First-principles data

Formula, Space group, System, Functional, Remark, Result
zinc dioxide (ZnO2), Pa-3, "copper-on-zinc substitution, 1/16 substitution", DFT-PBEsol, -, substitution energy 2.00 eV
Sr2PbS3, C2/c, -, DFT-PBEsol, doubtful, mean electron mass 0.45 electron masses
Pd6InSb, P4/mmm, "neutral In-on-Sb antisite, 32-atom cell", HISS, -, density of states within about 0.4 eV of the Fermi level 0.296 states/eV per atom
triiron silicide (Fe3Si), Fm-3m, "antimony-on-silicon substitution, 1/8 substitution", DFT-PBEsol, -, density of states within about 0.4 eV of the Fermi level 0.879 states/eV per atom; spin polarisation near the Fermi level 14.32 %; net spin moment of the cell 38.8 μB; largest spin moment on one atom 2.561 μB